Calculated properties

We ran LDA on Sr3AlSb3 (#64) and found that its formation energy is -0.93 eV/atom.
When SrCu2Al3 (#63) is calculated with r2SCAN+rVV10, the formation energy is -0.34 eV/atom.
We ran r2SCAN+rVV10 on Hf2TcIn (#123) and found that its formation energy is -0.47 eV/atom.
When CdGaON (Pca21) is calculated with r²SCAN, the formation energy is -0.93 eV/atom.
When CaNbO4 (#14) is calculated with HSEsol, the formation energy is -2.76 eV/atom.
When UOs2Si2 (#139) is calculated with r²SCAN, the formation energy is -0.68 eV/atom.
We ran r2SCAN+rVV10 on Li3Mg2Hg (#38) and found that its formation energy is -0.20 eV/atom.
We ran r²SCAN on YPd5Se (P4/mmm) and found that its formation energy is -0.62 eV/atom.
When AuIn32As7P24 (#35) is calculated with r2SCAN+rVV10, the formation energy is -0.32 eV/atom.
When Cu12Sb3AsS16 (#38) is calculated with HSE06, the formation energy is -0.32 eV/atom.
We ran r2SCAN+rVV10 on PdSe (R-3m) and found that its formation energy is -0.24 eV/atom.
When RbYO2 (#166) is calculated with r2SCAN+rVV10, the formation energy is -3.02 eV/atom.